LAK on r2SCAN geometries predicts that a Ga atom (bonded to 4 O; 2.52 Å from the defect) at interstitial H (charge +1; as a hydroxyl; nearest metals Ga at 2.5 Å, Ga at 2.6 Å, Ga at 2.8 Å, Ga at 2.9 Å and In at 3.1 Å) in amorphous In-Ga oxide (In:Ga = 1:2) (remark: such values missed their lab check; a learned potential made the glass; includes a lasting rearrangement of the glass) has a ⁷¹Ga C_Q of -15.8 MHz. HSE06 on r2SCAN geometries gives a Ga atom (bonded to 5 O; to 4 O without the defect; 3.93 Å from the defect) at an O vacancy holding one H (charge +1; as H on metal; the missing O was bonded to 2 Ga and 2 Zn; nearest metals Ga at 2.2 Å, Zn at 2.4 Å, Ga at 2.4 Å, Zn at 2.6 Å and Ga at 3.5 Å) in amorphous gallium zinc oxide with an atomic Ga:Zn ratio of 2:1 (remark: such values missed their lab check; a learned potential made the glass; the sign means little, as η is near 1) a ⁷¹Ga C_Q of 14.7 MHz. HSE06 on r2SCAN geometries gives a Ga atom (bonded to 4 O and 1 H; to 5 O without the defect; 1.90 Å from the defect) at an O vacancy holding two H (charge +2; as one H on metal and a hydroxyl; the missing O was bonded to 2 Ga and 1 Zn; nearest metals Ga at 1.8 Å, Ga at 1.9 Å, Zn at 2.6 Å, Ga at 2.9 Å and Ga at 3.7 Å) in In-Ga-Zn oxide (amorphous, 1:4:1 metal atomic ratio) (remark: such values missed their lab check; a learned potential made the glass) a ⁷¹Ga C_Q of 25.3 MHz. LAK on r2SCAN geometries predicts that a Ga atom (bonded to 4 O at 1.82 to 1.85 Å) (the higher in coupling of 2 such) in In-Ga-Zn oxide (amorphous, 1:2:1 metal atomic ratio) (no defects, quench #6) (remark: such values missed their lab check; a learned potential made the glass) has a ⁷¹Ga C_Q of 18.4 MHz. r2SCAN meta-GGA gives a Ga atom (bonded to 4 O; 1.68 Å from the defect) at an O vacancy (charge +2; the missing O was bonded to 2 Ga and 2 Zn; nearest metals Ga at 1.7 Å, Zn at 2.1 Å, Ga at 2.5 Å, Zn at 2.7 Å and Ga at 3.1 Å) in low-density amorphous InGaZnO₄ (4.75 g/cm³) (remark: such values missed their lab check; a learned potential made the glass; includes a lasting rearrangement of the glass) a ⁷¹Ga C_Q of 15.9 MHz and a η (EFG) of 0.71. LAK on r2SCAN geometries gives a Ga atom (bonded to 5 O; 3.96 Å from the defect) at an O vacancy holding two H (charge +2; as one H on metal and a hydroxyl; the missing O was bonded to 2 Ga and 1 Zn; nearest metals Ga at 1.8 Å, Ga at 2.1 Å, Zn at 2.5 Å, Ga at 2.9 Å and Ga at 3.1 Å) in amorphous gallium zinc oxide with an atomic Ga:Zn ratio of 5:1 (remark: such values missed their lab check; a learned potential made the glass; the sign means little, as η is near 1) a ⁷¹Ga C_Q of -19.2 MHz. r2SCAN with semicore states predicts that a Ga atom (bonded to 4 O at 1.84 to 1.90 Å) (the lower in coupling of 2 such) in In-Ga-Zn oxide (amorphous, 2:3:1 metal atomic ratio) (no defects, quench #6) (remark: such values missed their lab check; a learned potential made the glass) has a ⁷¹Ga C_Q of 9.4 MHz. LAK on r2SCAN geometries gives a Ga atom (bonded to 4 O; 3.29 Å from the defect) at an O vacancy holding one H (charge +1; as H on metal; the missing O was bonded to 1 In and 2 Ga; nearest metals Ga at 1.6 Å, Ga at 2.0 Å, In at 2.5 Å, Ga at 3.3 Å and Ga at 3.6 Å) in amorphous In-Ga oxide (In:Ga = 1:5) (remark: such values missed their lab check; a learned potential made the glass) a ⁷¹Ga C_Q of -19.5 MHz. r2SCAN meta-GGA predicts that a Ga atom (bonded to 4 O; 3.93 Å from the defect) at an O vacancy with one H 3.4 Å away (charge -1; as H on metal; the missing O was bonded to 3 In and 1 Ga; the metals nearest to the vacant site are In at 1.5 Å, In at 2.0 Å, Ga at 2.2 Å, In at 3.3 Å and Ga at 3.6 Å) in amorphous indium gallium oxide with an atomic In:Ga ratio of 1:1 (remark: such values missed their lab check; a learned potential made the glass; metals trap two of the electrons, and in HSE06 such forms are almost never as stable as charge +1) has a ⁷¹Ga C_Q of -10.9 MHz and a η (EFG) of 0.23. r2SCAN with semicore states gives a Ga atom (bonded to 5 O at 1.89 to 2.02 Å) in amorphous Ga2O3 (defect-free, quenched sample 6) (remark: such values missed their lab check; a learned potential made the glass) a ⁷¹Ga C_Q of -19.3 MHz. r2SCAN with semicore states gives a Ga atom (bonded to 4 O at 1.81 to 1.86 Å) in amorphous In-Ga-Zn oxide (In:Ga:Zn = 2:1:2) (defect-free, quenched sample 5) (remark: such values missed their lab check; a learned potential made the glass) a ⁷¹Ga C_Q of -12.0 MHz. LAK on r2SCAN geometries gives a Ga atom (with a share of the trapped electrons; neighbours O at 1.89, 2.01 and 2.04 Å; nearest metal Zn at 2.61 Å; 1.65 Å from the defect) at an O vacancy holding one H (charge -1; as H on metal; the missing O was bonded to 1 Ga and 3 Zn; nearest metals Ga at 1.7 Å, Zn at 1.9 Å, Zn at 2.1 Å, Zn at 2.3 Å and Ga at 3.5 Å) in amorphous gallium zinc oxide with an atomic Ga:Zn ratio of 1:2 (remark: such values missed their lab check; a learned potential made the glass; metals trap two of the electrons, and in HSE06 such forms are almost never as stable as charge +1) a ⁷¹Ga C_Q of -28.7 MHz and a η (EFG) of 0.68.